Relaxed structures from a DFT study of an O vacancy near the interface of amorphous Al2O3 on SnO(001)

They can include metastable forms and reference structures, such as a clean host or a free molecule. Learned potentials proposed many of the starting structures, and made any amorphous part.

A reaction's end (Al50H2O122Sn48, charge +2), relaxed in r2SCAN+rVV10:
222
Lattice="10.7281 0 0 0 10.7281 0 0 0 28.4067" pbc="T T T"
Sn 1.768 2.037 1.738
Sn 7.106 1.97 1.694
Sn 4.545 4.631 1.687
Sn 9.965 4.731 1.664
Sn 7.15 7.377 1.665
Sn 9.698 10.124 1.689
Sn 1.815 7.452 1.868
Sn 4.287 10.012 1.899
O 8.57 3.364 2.719
O 0.315 0.743 2.847
O 3.229 6.044 2.808
O 5.919 5.963 2.844
O 8.603 6.052 2.792
O 5.7 8.642 2.842
O 0.338 8.803 2.84
O 5.664 0.596 2.859
O 5.886 3.276 2.938
O 3.207 3.352 2.914
O 0.567 6.117 2.927
O 8.393 8.735 2.889
O 2.978 0.676 3.006
O 8.338 0.704 2.97
O 0.512 3.426 2.953
O 3.02 8.698 3.156
Sn 9.785 2.069 4.006
Sn 1.879 4.707 4.044
Sn 7.267 4.665 3.957
Sn 9.804 7.409 3.999
Sn 7.054 10.033 4.034
Sn 4.461 2.003 4.071
Sn 4.523 7.28 4.058
Sn 1.603 10.116 4.105
Sn 1.798 1.934 6.537
Sn 7.159 1.92 6.534
Sn 4.591 4.594 6.534
Sn 9.952 4.617 6.522
Sn 1.835 7.299 6.532
Sn 7.199 7.288 6.527
Sn 4.401 9.961 6.539
Sn 9.759 9.979 6.533
O 8.592 3.265 7.634
O 0.401 8.64 7.64
O 5.773 8.615 7.646
O 0.38 0.592 7.655
O 3.054 0.58 7.734
O 5.739 0.563 7.662
O 0.537 3.275 7.747
O 3.225 3.259 7.659
O 3.254 5.941 7.656
O 5.94 5.932 7.723
O 0.579 5.959 7.728
O 8.617 5.951 7.66
O 8.417 0.588 7.751
O 5.907 3.249 7.76
O 3.096 8.62 7.769
O 8.456 8.626 7.752
Sn 4.484 1.908 8.83
Sn 9.846 1.922 8.815
Sn 1.912 4.604 8.816
Sn 7.281 4.596 8.818
Sn 4.525 7.271 8.819
Sn 9.883 7.286 8.817
Sn 1.719 9.964 8.823
Sn 7.083 9.957 8.828
Sn 1.962 7.183 11.245
Sn 1.853 1.795 11.319
Sn 9.995 4.419 11.257
Sn 4.693 4.51 11.317
Sn 7.175 7.233 11.317
Sn 9.759 9.937 11.285
Sn 7.174 1.845 11.368
Sn 4.437 9.921 11.384
O 0.433 8.519 12.325
O 3.305 3.148 12.377
O 8.649 3.16 12.449
O 0.666 5.832 12.427
O 8.685 5.837 12.369
O 3.34 5.851 12.426
O 0.383 0.458 12.451
O 5.75 0.527 12.534
O 0.605 3.139 12.531
O 5.801 8.578 12.494
O 3.043 0.48 12.632
O 8.42 0.473 12.553
O 5.971 3.222 12.611
O 6.009 5.904 12.577
O 3.109 8.524 12.576
O 8.501 8.505 12.594
Sn 9.957 7.151 13.324
Sn 2.014 4.461 13.536
Sn 1.703 9.85 13.591
Sn 9.889 1.835 13.668
Sn 4.512 1.879 13.728
Sn 7.351 4.527 13.665
Sn 4.552 7.186 13.658
Sn 7.108 9.901 13.686
O 10.575 4.694 15.617
H 0.47 8.972 15.769
Al 10.516 6.603 15.852
O 1.643 6.383 16.207
O 10.676 8.456 16.43
H 3.214 8.768 16.536
Al 1.416 4.587 16.555
O 9.036 6.178 16.906
Al 9.553 4.459 17.052
O 3.449 0.827 17.154
O 2.645 3.625 17.178
Al 2.659 7.363 17.25
O 8.853 0.119 17.32
O 0.592 1.686 17.263
O 8.667 3.022 17.531
Al 3.903 10.014 17.588
Al 2.27 2.005 17.661
O 5.842 4.002 17.708
Al 9.782 9.373 17.659
Al 9.738 1.582 17.862
O 8.239 8.578 17.969
O 5.597 9.455 17.965
O 0.268 4.738 18.06
Al 7.303 10.277 18.177
Al 7.028 2.935 18.346
Al 8.3 6.875 18.349
O 4.068 6.991 18.319
O 6.664 1.233 18.698
O 1.622 7.184 18.679
O 6.626 6.606 18.75
Al 5.497 7.937 18.926
O 2.87 9.585 18.963
Al 5.888 5.004 19.105
O 10.63 9.423 19.218
Al 0.438 5.922 19.382
O 9.574 1.268 19.578
O 2.301 1.855 19.558
O 9.382 6.228 19.58
Al 3.209 6.192 19.729
O 7.187 4.023 19.827
Al 1.474 8.596 19.916
O 7.642 10.131 19.965
Al 2.885 0.244 20.105
O 1.902 5.024 20.133
O 4.61 5.272 20.33
Al 6.406 0.779 20.486
Al 9.474 10.083 20.477
O 5.647 8.386 20.65
O 4.52 0.566 20.687
Al 2.107 3.285 20.669
O 0.501 7.263 20.803
O 2.991 7.446 20.972
Al 9.982 2.022 21.07
O 1.821 9.941 21.147
O 8.885 8.468 21.316
O 6.228 2.301 21.408
Al 9.351 6.675 21.374
O 0.612 3.024 21.49
Al 7.179 9.005 21.544
Al 7.263 3.857 21.631
O 3.586 3.209 21.662
O 10.039 0.396 21.827
O 8.861 3.132 21.85
O 7.807 5.798 21.886
Al 4.445 7.946 21.919
Al 4.614 1.825 21.985
Al 1.401 6.407 22.124
O 6.816 10.679 22.105
Al 4.309 4.849 22.208
O 10.524 5.551 22.331
O 4.936 6.484 22.695
Al 2.046 9.43 22.823
O 2.598 5.283 22.861
Al 10.093 3.884 22.969
O 5.971 4.32 22.986
O 3.816 9.222 22.966
O 6.806 8.225 23.079
Al 6.673 6.327 23.151
O 1.444 7.806 23.263
O 4.327 1.095 23.547
Al 7.332 0.603 23.633
Al 10.464 0.564 23.567
O 10.512 2.295 23.881
O 1.328 10.607 23.853
O 7.232 2.272 24.104
O 8.897 10.671 24.113
O 9.052 4.379 24.339
Al 4.614 9.958 24.393
O 3.949 3.661 24.603
Al 2.61 4.816 24.615
Al 5.805 3.341 24.688
O 7.096 6.613 24.843
O 6.357 10.386 24.822
Al 6.872 8.425 24.912
Al 1.391 7.423 24.991
Al 3.679 1.812 25.108
O 1.007 4.301 25.133
O 5.075 8.38 25.245
O 2.84 6.415 25.411
Al 8.32 2.964 25.451
O 10.6 6.71 25.464
Al 0.446 2.542 25.561
O 3.553 10.617 25.649
O 2.047 1.839 25.718
Al 10.013 5.02 25.707
O 1.384 8.905 25.828
O 10.636 0.586 25.925
O 5.243 2.03 25.887
O 6.923 4.015 25.901
Al 9.041 10.581 25.912
Al 1.639 10.724 25.853
O 8.407 8.847 26.016
Al 4.261 7.199 26.318
Al 6.267 0.739 26.444
O 7.972 1.188 26.39
O 9.809 3.306 26.435
Al 7.006 5.697 26.361
Al 9.525 7.537 26.689
O 8.712 5.952 26.857
O 5.487 6.207 26.987
O 3.371 8.238 27.439
Al 3.833 9.992 27.455
Al 1.545 8.675 27.642
O 5.493 10.469 27.578
O 2.068 10.403 27.701
O 10.615 8.147 27.883

A reaction's end (Al50H2O122Sn48, charge +2), relaxed in r2SCAN+rVV10:
222
Lattice="10.7281 0 0 0 10.7281 0 0 0 28.4067" pbc="T T T"
Sn 7.136 1.996 1.682
Sn 1.8 2.083 1.745
Sn 4.566 4.684 1.688
Sn 9.998 4.76 1.664
Sn 7.173 7.403 1.66
Sn 9.735 10.144 1.691
Sn 1.83 7.5 1.888
Sn 4.304 10.057 1.896
O 8.602 3.382 2.712
O 0.349 0.78 2.84
O 3.253 6.103 2.82
O 8.627 6.07 2.788
O 5.723 8.683 2.828
O 5.691 0.633 2.858
O 5.918 3.313 2.921
O 3.237 3.41 2.923
O 5.942 6.003 2.857
O 0.587 6.152 2.938
O 8.416 8.75 2.887
O 0.359 8.841 2.879
O 3.011 0.736 3.017
O 8.37 0.721 2.958
O 0.546 3.461 2.965
O 3.041 8.755 3.169
Sn 9.813 2.096 4.001
Sn 7.295 4.691 3.95
Sn 9.819 7.432 4.008
Sn 7.08 10.06 4.024
Sn 4.496 2.053 4.068
Sn 1.905 4.754 4.053
Sn 4.553 7.332 4.061
Sn 1.634 10.171 4.117
Sn 7.193 1.949 6.532
Sn 1.835 2.018 6.542
Sn 4.621 4.674 6.535
Sn 9.985 4.652 6.522
Sn 7.245 7.322 6.532
Sn 1.88 7.386 6.537
Sn 4.452 10.043 6.542
Sn 9.81 10.011 6.542
O 0.424 0.654 7.646
O 8.62 3.279 7.635
O 5.828 8.674 7.63
O 5.783 0.619 7.697
O 8.463 0.603 7.747
O 3.102 0.685 7.733
O 5.937 3.305 7.734
O 3.252 3.364 7.67
O 0.617 6.019 7.696
O 3.294 6.048 7.663
O 5.976 5.989 7.744
O 8.653 5.963 7.674
O 0.458 8.703 7.683
O 0.564 3.336 7.775
O 8.512 8.638 7.764
O 3.151 8.723 7.778
Sn 4.52 1.994 8.834
Sn 9.881 1.959 8.812
Sn 7.314 4.628 8.815
Sn 1.942 4.696 8.82
Sn 9.933 7.316 8.83
Sn 4.572 7.358 8.819
Sn 7.136 9.988 8.835
Sn 1.774 10.053 8.831
Sn 10.028 4.488 11.249
Sn 4.714 4.738 11.242
Sn 7.292 1.844 11.335
Sn 1.796 1.875 11.283
Sn 7.29 7.28 11.34
Sn 2 7.372 11.323
Sn 9.864 9.911 11.36
Sn 4.52 9.959 11.43
O 3.327 3.355 12.297
O 0.443 0.541 12.425
O 8.66 3.156 12.422
O 8.745 5.83 12.411
O 0.708 5.904 12.374
O 3.388 6.046 12.424
O 8.473 0.449 12.542
O 0.617 3.218 12.538
O 5.975 3.269 12.499
O 6.072 5.944 12.541
O 0.524 8.577 12.528
O 5.917 8.648 12.488
O 3.112 0.729 12.638
O 5.79 0.598 12.659
O 8.6 8.477 12.66
O 3.215 8.724 12.676
Sn 4.53 2.045 13.359
Sn 2.025 4.603 13.527
Sn 10.03 7.137 13.455
Sn 7.383 4.559 13.637
Sn 9.939 1.88 13.673
Sn 4.641 7.29 13.715
Sn 7.226 9.896 13.758
Sn 1.789 10 13.775
H 4.45 2.405 15.016
O 10.552 4.507 15.679
H 4.721 0.176 15.852
Al 10.496 6.498 16.019
O 1.631 6.12 16.377
O 3.11 8.713 16.528
Al 1.363 4.373 16.638
O 10.593 8.14 16.614
O 8.905 5.931 16.94
O 2.485 3.159 17.011
Al 4.097 10.019 17.022
Al 9.493 4.275 17.082
Al 2.512 7.339 17.279
O 8.688 10.673 17.308
O 0.389 1.38 17.389
O 8.536 2.872 17.526
Al 9.653 9.171 17.571
O 5.649 3.848 17.779
Al 9.512 1.39 17.906
Al 1.991 1.754 17.865
O 8.094 8.421 17.995
O 5.525 9.341 17.99
O 3.042 0.237 18.138
O 0.209 4.538 18.142
Al 7.179 10.11 18.176
Al 8.194 6.717 18.346
Al 6.904 2.825 18.36
O 3.922 6.907 18.442
O 6.557 1.123 18.693
O 6.508 6.466 18.754
O 1.494 7.194 18.774
Al 5.397 7.824 18.907
Al 5.769 4.888 19.148
O 10.405 9.396 19.219
Al 0.344 5.808 19.395
O 9.33 1.189 19.641
O 9.307 6.135 19.604
O 2.112 1.908 19.705
O 7.117 3.931 19.823
Al 3.148 6.128 19.845
Al 2.926 0.322 19.909
Al 1.02 8.488 19.921
O 7.49 10.012 19.968
O 1.805 4.981 20.194
O 4.529 5.144 20.417
Al 6.329 0.698 20.476
Al 9.279 10.056 20.481
O 4.465 0.502 20.698
O 5.536 8.244 20.659
Al 2 3.279 20.828
O 1.975 9.747 20.793
O 0.346 7.193 20.892
Al 9.885 1.947 21.093
O 2.912 7.237 21.179
O 8.771 8.395 21.336
O 6.156 2.22 21.411
Al 9.268 6.597 21.407
Al 7.058 8.903 21.535
O 0.47 3.001 21.56
Al 7.185 3.771 21.63
O 10.038 0.301 21.803
O 3.504 3.108 21.758
O 8.761 3.034 21.894
O 7.731 5.703 21.902
Al 4.559 1.734 22.013
Al 4.415 7.798 21.995
O 6.756 10.598 22.108
Al 1.365 6.333 22.151
Al 4.242 4.737 22.294
O 10.457 5.482 22.377
Al 2.052 9.338 22.648
O 4.867 6.351 22.818
O 2.501 5.15 22.917
O 3.795 9.159 22.933
Al 10.021 3.804 22.974
O 5.931 4.209 23.022
O 6.684 8.125 23.074
Al 6.617 6.214 23.186
O 1.395 7.77 23.248
Al 7.292 0.521 23.627
Al 10.452 0.471 23.564
O 4.31 1.01 23.577
O 1.342 10.525 23.683
O 10.457 2.209 23.897
O 7.192 2.177 24.138
O 8.86 10.58 24.076
O 9.019 4.295 24.376
Al 4.569 9.887 24.378
O 3.915 3.588 24.645
Al 5.777 3.253 24.718
Al 2.56 4.735 24.673
O 6.324 10.296 24.821
O 7.08 6.541 24.857
Al 6.817 8.345 24.908
Al 1.352 7.375 24.968
Al 3.654 1.734 25.127
O 0.976 4.211 25.219
O 5.021 8.306 25.24
O 2.792 6.355 25.42
Al 8.292 2.877 25.466
O 10.576 6.631 25.465
Al 0.407 2.458 25.561
O 2.007 1.744 25.699
Al 9.992 4.933 25.737
O 3.526 10.539 25.657
O 10.621 0.46 25.834
O 1.354 8.847 25.82
Al 1.631 10.642 25.847
O 5.213 1.942 25.918
O 6.894 3.933 25.928
Al 9.01 10.478 25.871
O 8.374 8.758 26
Al 4.22 7.128 26.32
Al 6.248 0.64 26.441
O 7.957 1.077 26.395
Al 6.981 5.62 26.373
O 9.773 3.2 26.461
Al 9.497 7.458 26.682
O 8.689 5.872 26.876
O 5.457 6.142 26.983
O 3.337 8.169 27.451
Al 3.807 9.919 27.456
Al 1.51 8.613 27.64
O 5.476 10.37 27.577
O 2.039 10.341 27.699
O 10.582 8.079 27.877

A reaction's end (Al50H2O122Sn48, charge +2), relaxed in r2SCAN+rVV10:
222
Lattice="10.7281 0 0 0 10.7281 0 0 0 28.4067" pbc="T T T"
Sn 9.929 4.793 1.636
Sn 7.113 7.423 1.636
Sn 7.073 2.013 1.658
Sn 1.742 2.087 1.712
Sn 4.494 4.67 1.662
Sn 9.688 10.175 1.655
Sn 1.788 7.5 1.867
Sn 4.268 10.041 1.889
O 8.528 3.42 2.683
O 5.647 0.63 2.84
O 0.295 0.803 2.826
O 5.872 5.997 2.809
O 3.186 6.08 2.802
O 8.558 6.107 2.775
O 5.683 8.673 2.842
O 8.373 8.793 2.843
O 0.318 8.865 2.831
O 8.321 0.757 2.931
O 5.844 3.311 2.904
O 3.164 3.392 2.908
O 0.475 3.486 2.919
O 0.521 6.179 2.918
O 2.958 0.718 2.974
O 3 8.74 3.158
Sn 7.224 4.708 3.921
Sn 4.433 2.042 4.045
Sn 9.752 2.128 3.969
Sn 1.834 4.754 4.027
Sn 4.494 7.312 4.044
Sn 9.762 7.47 3.974
Sn 7.043 10.081 4.004
Sn 1.58 10.176 4.085
Sn 1.767 2.02 6.495
Sn 7.128 1.973 6.486
Sn 4.532 4.638 6.486
Sn 9.896 4.71 6.476
Sn 7.135 7.342 6.48
Sn 1.767 7.385 6.487
Sn 4.369 10.006 6.495
Sn 9.729 10.073 6.49
O 5.719 0.598 7.614
O 0.358 0.698 7.62
O 3.183 3.322 7.65
O 8.548 3.344 7.58
O 3.179 6.004 7.579
O 8.544 6.026 7.626
O 5.721 8.649 7.629
O 0.35 8.746 7.622
O 3.035 0.643 7.669
O 8.397 0.666 7.722
O 5.866 3.282 7.712
O 0.495 3.382 7.694
O 5.865 5.967 7.676
O 0.503 6.066 7.695
O 3.042 8.684 7.729
O 8.405 8.705 7.673
Sn 4.453 1.951 8.782
Sn 9.812 2.019 8.77
Sn 1.855 4.696 8.771
Sn 7.224 4.651 8.765
Sn 4.451 7.314 8.768
Sn 9.813 7.382 8.773
Sn 7.053 10.014 8.782
Sn 1.687 10.056 8.78
Sn 4.611 4.538 11.21
Sn 9.936 4.553 11.196
Sn 1.828 7.314 11.19
Sn 7.086 7.288 11.204
Sn 1.809 1.912 11.261
Sn 7.164 1.892 11.305
Sn 4.381 9.967 11.28
Sn 9.745 10.075 11.277
O 3.225 5.927 12.235
O 8.573 5.943 12.279
O 5.742 0.536 12.436
O 0.379 0.637 12.433
O 3.264 3.231 12.371
O 8.614 3.262 12.371
O 0.546 6.009 12.43
O 5.71 8.59 12.429
O 0.321 8.69 12.41
O 3.053 0.566 12.482
O 5.927 3.224 12.534
O 0.571 3.315 12.476
O 5.897 5.912 12.45
O 3.026 8.598 12.493
O 8.384 8.606 12.463
O 8.414 0.576 12.572
Sn 9.801 7.282 13.288
Sn 1.961 4.604 13.469
Sn 4.454 7.219 13.507
Sn 4.479 1.898 13.623
Sn 9.861 1.976 13.627
Sn 7.266 4.592 13.566
Sn 7.044 9.945 13.614
Sn 1.707 9.987 13.605
H 3.056 6.315 15.633
O 10.714 4.986 15.726
Al 10 6.674 15.857
O 2.404 6.392 16.359
H 3.562 8.84 16.435
Al 1.544 4.774 16.672
O 10.697 8.04 16.662
O 8.758 5.923 16.96
O 2.651 3.58 17.108
Al 9.653 4.387 17.108
O 0.646 1.607 17.296
O 8.963 10.689 17.355
O 8.768 2.932 17.543
Al 2.76 7.698 17.558
Al 4.063 9.974 17.588
Al 9.864 9.153 17.674
Al 2.224 2.083 17.827
O 5.874 3.908 17.751
O 3.478 0.8 17.919
Al 9.796 1.452 17.894
O 8.256 8.455 18.049
O 5.7 9.415 18.043
O 0.353 4.723 18.11
Al 7.418 10.187 18.229
Al 7.113 2.881 18.364
Al 8.289 6.748 18.444
O 4.155 7.008 18.466
O 6.771 1.169 18.697
O 2.819 9.268 18.728
O 1.675 7.024 18.766
O 6.64 6.513 18.892
Al 5.587 7.893 19.025
Al 5.895 4.906 19.156
O 10.668 9.348 19.26
Al 0.464 5.866 19.474
O 9.633 1.209 19.62
O 9.419 6.139 19.641
O 2.181 1.933 19.684
Al 2.958 0.287 19.817
Al 3.232 6.132 19.78
O 7.241 3.958 19.85
Al 1.476 8.52 19.949
O 7.702 10.085 20.018
O 1.904 4.981 20.259
O 4.609 5.159 20.376
Al 6.437 0.734 20.482
Al 9.526 10.024 20.511
O 4.542 0.52 20.613
O 5.689 8.366 20.725
Al 2.091 3.277 20.853
O 0.511 7.233 20.856
O 3.013 7.375 21.041
O 1.983 9.929 21.01
Al 10.011 1.96 21.126
O 6.222 2.252 21.408
Al 9.379 6.629 21.436
O 8.917 8.416 21.365
O 0.585 3.011 21.639
Al 7.22 8.974 21.601
Al 7.279 3.792 21.659
O 3.599 3.139 21.766
O 10.102 0.329 21.866
O 8.864 3.059 21.889
O 7.837 5.743 21.923
Al 4.614 1.726 21.975
Al 4.476 7.891 21.964
O 6.816 10.648 22.13
Al 1.448 6.377 22.154
Al 4.34 4.782 22.267
O 10.556 5.523 22.385
O 4.973 6.426 22.728
Al 2.109 9.443 22.738
O 2.623 5.236 22.909
Al 10.11 3.836 22.995
O 6.009 4.266 23.022
O 3.861 9.19 22.977
O 6.847 8.178 23.123
Al 6.707 6.274 23.185
O 1.493 7.815 23.254
Al 10.493 0.507 23.625
O 4.359 1.035 23.562
Al 7.351 0.56 23.656
O 1.385 10.578 23.819
O 10.479 2.241 23.946
O 7.261 2.227 24.133
O 8.909 10.606 24.124
O 9.079 4.346 24.37
Al 4.641 9.919 24.409
O 3.98 3.627 24.64
Al 5.839 3.295 24.716
Al 2.637 4.779 24.66
O 7.117 6.564 24.878
Al 6.894 8.377 24.944
O 6.382 10.344 24.851
Al 1.422 7.41 24.977
Al 3.708 1.772 25.115
O 1.036 4.256 25.173
O 5.097 8.339 25.269
O 2.861 6.389 25.432
Al 8.361 2.921 25.466
O 10.638 6.678 25.473
Al 0.471 2.506 25.588
O 2.07 1.794 25.718
Al 10.047 4.984 25.73
O 3.583 10.578 25.666
O 1.409 8.875 25.838
Al 1.677 10.681 25.846
O 10.664 0.513 25.899
O 5.268 1.982 25.906
O 6.957 3.965 25.935
Al 9.059 10.525 25.924
O 8.425 8.799 26.039
Al 4.284 7.162 26.343
O 8.005 1.136 26.416
Al 7.033 5.648 26.39
Al 6.297 0.694 26.464
O 9.839 3.268 26.472
Al 9.555 7.499 26.695
O 8.745 5.915 26.878
O 5.511 6.165 27.015
O 3.393 8.206 27.462
Al 3.855 9.961 27.464
Al 1.562 8.652 27.649
O 5.519 10.431 27.603
O 2.089 10.379 27.706
O 10.627 8.13 27.893

A reaction's end (Al50H2O122Sn48, charge +2), relaxed in r2SCAN+rVV10:
222
Lattice="10.7281 0 0 0 10.7281 0 0 0 28.4067" pbc="T T T"
Sn 9.986 4.792 1.65
Sn 7.173 7.441 1.647
Sn 7.12 2.033 1.674
Sn 1.788 2.115 1.728
Sn 4.546 4.709 1.674
Sn 9.732 10.184 1.674
Sn 1.839 7.527 1.886
Sn 4.31 10.089 1.915
O 8.58 3.418 2.693
O 0.343 0.811 2.825
O 5.933 6.035 2.82
O 3.245 6.128 2.813
O 8.618 6.107 2.77
O 5.731 8.714 2.822
O 0.367 8.873 2.85
O 5.69 0.668 2.856
O 8.364 0.757 2.929
O 5.894 3.347 2.902
O 3.214 3.435 2.908
O 0.523 3.492 2.942
O 0.58 6.183 2.909
O 8.424 8.791 2.862
O 3.005 0.761 2.992
O 3.053 8.784 3.156
Sn 7.279 4.728 3.933
Sn 9.8 2.13 3.985
Sn 1.886 4.778 4.043
Sn 9.818 7.467 3.988
Sn 7.091 10.096 4.017
Sn 4.481 2.088 4.062
Sn 4.557 7.353 4.053
Sn 1.627 10.201 4.103
Sn 1.817 2.036 6.493
Sn 7.177 1.98 6.482
Sn 4.591 4.689 6.488
Sn 9.954 4.677 6.474
Sn 7.22 7.348 6.483
Sn 1.856 7.4 6.486
Sn 9.799 10.037 6.487
Sn 4.442 10.054 6.495
O 5.777 0.641 7.631
O 0.417 0.673 7.59
O 8.593 3.31 7.587
O 3.226 3.372 7.62
O 0.583 6.04 7.638
O 8.62 5.994 7.614
O 3.259 6.055 7.606
O 0.442 8.722 7.622
O 5.812 8.692 7.591
O 8.455 0.633 7.674
O 3.093 0.691 7.665
O 5.909 3.326 7.678
O 0.536 3.357 7.705
O 5.943 6.008 7.675
O 3.133 8.732 7.713
O 8.498 8.67 7.692
Sn 4.505 2.004 8.778
Sn 9.863 1.98 8.761
Sn 1.91 4.71 8.769
Sn 7.281 4.654 8.766
Sn 9.907 7.341 8.772
Sn 4.544 7.366 8.772
Sn 7.128 10.019 8.778
Sn 1.761 10.068 8.773
Sn 1.854 1.939 11.178
Sn 9.991 4.485 11.189
Sn 4.665 4.654 11.213
Sn 1.963 7.339 11.24
Sn 7.222 7.292 11.222
Sn 9.83 9.942 11.241
Sn 7.204 1.884 11.26
Sn 4.487 10.019 11.257
O 0.438 0.566 12.283
O 3.286 3.318 12.285
O 0.643 5.904 12.349
O 8.683 5.852 12.307
O 5.874 8.668 12.343
O 8.471 0.477 12.435
O 3.119 0.68 12.416
O 8.636 3.178 12.377
O 5.948 3.291 12.444
O 3.327 6.007 12.374
O 6.016 5.971 12.443
O 0.455 8.587 12.423
O 5.801 0.604 12.451
O 0.595 3.223 12.461
O 3.183 8.72 12.482
O 8.53 8.503 12.552
Sn 9.947 7.166 13.32
Sn 2.002 4.559 13.458
Sn 7.319 4.568 13.549
Sn 9.914 1.867 13.564
Sn 4.523 1.982 13.568
Sn 4.623 7.322 13.575
Sn 7.142 9.954 13.59
Sn 1.802 10.095 13.551
H 1.889 7.746 14.286
H 1.987 7.025 14.456
O 10.413 4.392 15.688
Al 10.293 6.349 15.852
O 1.366 6.074 16.334
O 2.908 8.68 16.482
Al 1.295 4.304 16.571
O 10.653 8.113 16.654
Al 1.645 7.666 16.949
O 2.399 3.075 16.98
O 8.874 5.926 16.969
Al 9.461 4.262 17.156
O 8.744 10.709 17.348
O 0.469 1.146 17.459
O 8.568 2.848 17.619
Al 9.719 9.229 17.626
Al 3.908 9.273 17.707
O 5.711 3.903 17.849
Al 2.058 1.64 17.865
Al 9.603 1.4 17.958
O 5.683 9.399 18.025
O 8.196 8.448 18.06
O 0.201 4.493 18.168
Al 7.258 10.226 18.238
O 3.074 0.007 18.317
Al 8.27 6.747 18.396
Al 6.945 2.867 18.453
O 1.562 7.249 18.744
O 6.616 1.176 18.794
O 6.583 6.528 18.812
O 4.018 7.716 18.78
Al 5.704 7.989 19.148
Al 5.838 4.958 19.199
O 10.513 9.42 19.248
Al 0.414 5.794 19.39
O 9.387 6.163 19.634
O 9.447 1.219 19.696
O 2.253 1.946 19.675
Al 3.17 6.434 19.746
O 7.165 4.006 19.899
Al 2.992 0.363 20.049
Al 1.124 8.531 20.001
O 7.601 10.067 20.025
O 1.938 5.085 20.109
O 4.548 5.399 20.327
Al 9.4 10.128 20.524
Al 6.418 0.74 20.577
Al 2.121 3.381 20.741
O 4.546 0.566 20.801
O 0.433 7.208 20.901
O 5.733 8.38 20.857
O 2.003 9.824 20.914
Al 10.006 2.013 21.138
O 2.934 7.361 21.232
Al 9.375 6.649 21.449
O 8.921 8.464 21.39
O 6.261 2.278 21.478
O 0.605 3.082 21.512
O 3.634 3.249 21.682
Al 7.28 3.833 21.708
Al 7.24 8.991 21.699
O 10.14 0.369 21.864
O 8.878 3.114 21.921
O 7.835 5.78 21.963
Al 4.459 7.909 22.03
Al 4.643 1.86 22.069
Al 4.321 4.887 22.247
Al 1.452 6.414 22.198
O 6.892 10.679 22.187
O 10.561 5.543 22.428
Al 2.11 9.412 22.748
O 4.986 6.472 22.807
O 2.614 5.248 22.934
Al 10.117 3.881 23.028
O 5.981 4.3 23.035
O 3.861 9.242 23.01
O 6.906 8.202 23.213
Al 6.726 6.313 23.252
O 1.438 7.842 23.305
Al 10.531 0.549 23.634
O 4.373 1.123 23.622
Al 7.369 0.612 23.719
O 1.42 10.608 23.773
O 10.578 2.296 23.906
O 8.938 10.668 24.144
O 7.262 2.282 24.175
O 9.083 4.364 24.411
Al 4.646 9.959 24.46
O 3.982 3.663 24.703
Al 2.642 4.816 24.695
Al 5.832 3.339 24.768
O 7.12 6.587 24.947
O 6.389 10.386 24.889
Al 1.406 7.447 25.029
Al 6.905 8.408 25.014
Al 3.724 1.815 25.19
O 1.043 4.301 25.217
O 5.101 8.373 25.294
Al 8.351 2.958 25.526
O 2.86 6.434 25.45
O 10.629 6.708 25.518
Al 0.49 2.547 25.593
O 3.596 10.624 25.715
O 2.081 1.831 25.765
Al 10.051 5.012 25.775
O 10.691 0.558 25.874
O 1.412 8.923 25.87
Al 9.087 10.561 25.944
Al 1.702 10.722 25.907
O 5.286 2.023 25.973
O 6.955 4.004 25.986
O 8.441 8.839 26.073
O 8.025 1.169 26.435
Al 4.282 7.201 26.374
Al 6.315 0.728 26.514
O 9.851 3.28 26.49
Al 7.03 5.681 26.461
Al 9.553 7.526 26.747
O 8.749 5.936 26.929
O 5.5 6.203 27.056
O 3.398 8.246 27.486
Al 3.872 9.995 27.54
O 5.551 10.428 27.622
Al 1.573 8.683 27.694
O 2.093 10.414 27.746
O 10.639 8.16 27.923
